Simulation summary

Mn6OF11 (space group C2), evaluated at temperature T = 300 K
functional: r2SCAN+U
lattice thermal conductivity within one 100 nm grain (a): 3.0 W/(m K)
lattice thermal conductivity within one 100 nm grain (b): 3.0 W/(m K)
lattice thermal conductivity within one 100 nm grain (c): 2.6 W/(m K)

PtKIO6 (space group P312), evaluated at temperature T = 600 K
functional: DFT-r2SCAN
lattice thermal conductivity within one 100 nm grain (a): 4.3 W/(m K)
lattice thermal conductivity within one 100 nm grain (b): 4.3 W/(m K)
lattice thermal conductivity within one 100 nm grain (c): 0.47 W/(m K)

Ba7Ge(BO3)6 (space group R-3), at 300 K
functional: DFT-r2SCAN
lattice thermal conductivity within one 100 nm grain (a): 1.0 W/(m K)
lattice thermal conductivity within one 100 nm grain (b): 1.0 W/(m K)
lattice thermal conductivity within one 100 nm grain (c): 1.1 W/(m K)

BiAgSr2O6 (space group P21/c), evaluated at temperature T = 300 K
functional: DFT-r2SCAN
lattice thermal conductivity within one 100 nm grain (a): 3.5 W/(m K)
lattice thermal conductivity within one 100 nm grain (b): 3.3 W/(m K)
lattice thermal conductivity within one 100 nm grain (c): 2.7 W/(m K)